Calculated properties

Task: estimate the MACE-MPA-0 (machine-learned potential) result for Co6FeMn in #123.
Answer: volume per atom 11.3 Å³ per atom

Task: estimate the TPSS result for AuIn2SbSn2 in #160 (biaxially strained by +2.4% in the (0001) plane, cell otherwise fixed).
Answer: calculated band gap 0.00 eV

Q: What does DFT-LDA give for WRu3N4 in P-3m1?
A: The DOS within ~0.2 eV of E_F is 0.988 states/eV per atom.

Task: estimate the DFT (PBE) result for Al2CuNi in #123 (biaxially strained by -3% in the (110) plane).
Answer: out-of-plane strain normal to (110) 2.093 %

Q: What does PET-OMat-S+D3(BJ) (machine-learned potential) give for Al2AsP in P-4m2 (remark: without LO-TO splitting)?
A: The highest optical phonon frequency at Γ is 422 cm^-1.

Task: estimate the rSCAN result for α-MoSi2 in #139.
Answer: calculated band gap 0.00 eV

Q: What does GFN1-xTB (tight binding) give for Al2As3Ga in #156 (biaxially strained by +1% in the (11-20) plane)?
A: The ΔE vs. the undeformed cell is 1.629 meV per atom and the mean in-plane stress σ_∥ (positive = tensile) is 1.158 GPa.

Task: estimate the r2SCAN meta-GGA result for Fe2CoPt in Cmcm (+4.5% shear strain between [010] and [100]).
Answer: net magnetic moment μ 2.02 μ_B/atom

Task: estimate the r2SCAN+SOC result for C4GePb5 in #160 (remark: doubtful: it includes the strain energy of another functional's geometry).
Answer: formation energy per atom 1.28 eV/atom

Q: What does DFT (PBEsol) give for AuTe2I in Pmma (-2% biaxial strain in the (001) plane) (remark: doubtful)?
A: The DOS within ~0.2 eV of E_F is 0.121 states/eV per atom.

Task: estimate the GFN1-xTB (tight binding) result for B6N3AsP2 in Cm (+2% biaxial strain in the (001) plane).
Answer: calculated band gap 1.35 eV

Q: What does HSE06 hybrid DFT give for a nanosheet of Bi2MnTe4 (under an in-plane biaxial strain of +1.6%) (remark: doubtful: the step to a band edge, which was taken from another method's bands, may not hold here)?
A: The IP is 5.28 eV.